{"compound": "SiO2 (amorphous, OH surface density 4.1/nm²)", "system": "etch step (*O)3SiF + CF2(g) → (*O)2SiF-CF2-*O (CF2 inserting into the Si-O back bond), at a site with one Si that starts bonded to F at 1.56, O at 1.61, O at 1.62 and O at 1.63 Å, whose 1.61 Å bond breaks, 1.45 nm² cell", "method": "r²SCAN+rVV10", "remark": "one patch of a glass that a learned potential made; one site of one small amorphous model; the surface is metastable, as it has a lower form", "HOMO level of the slab before the etch step (E_vac = 0) [eV]": -8.03, "position of the slab's lowest empty level prior to reaction, with the vacuum level set to zero [eV]": -1.85, "change in surface-normal dipole per cell at the TS vs. the pre-reaction surface (outward positive) [e Å]": 0.09}
{"compound": "1T-ZrS2 (monolayer, free-standing), defect: S adatom", "method": "r²SCAN+rVV10", "remark": "one charge is never the lowest in HSE06 (negative U); such values missed their lab check", "trap level Et − Ev (2+/+) [eV]": 0.09, "trap depth Ec − Et (2+/+) [eV]": 1.44, "charge-state transition energy E(+2/+1) on the absolute vacuum scale [eV]": -6.71, "trap level Et − Ev (+/0) [eV]": -0.09, "trap depth Ec − Et (+/0) [eV]": 1.63, "charge-state transition energy E(+1/0) on the absolute vacuum scale [eV]": -6.89}
{"compound": "amorphous ternary oxide containing gallium and zinc in a mole ratio of 2 to 1", "system": "O atom (bonded to 3 Ga at 1.85 to 2.00 Å), undefected host, quenched structure no. 2", "method": "HSE06 on r²SCAN geometries", "remark": "such values missed their lab check; a learned potential made the glass", "¹⁷O quadrupolar coupling constant C_Q [MHz]": 4.98}
{"compound": "β-Si3N4(0001) termination carrying 6.0 NH2 + 6.0 NH per nm²", "system": "Si atom (in H4NSi; bonded to 2 H and N, and to N of the surface) of the adsorbed product of the step N-SiH2I* + NH3 → N-SiH2(NH2)* + HI (earlier: SiH2I2 binds at N-H and loses I as HI), coverage 0.67 × 10¹⁴ cm⁻²", "method": "r²SCAN+rVV10", "remark": "the product may have lower forms", "bond distance R(Si–H) [Å]": 1.49, "bond distance R(Si–N) [Å]": 1.73, "Si–N bond length to the surface [Å]": 1.70, "height above the topmost non-hydrogen atom of the adsorbate-free surface [Å]": 1.6}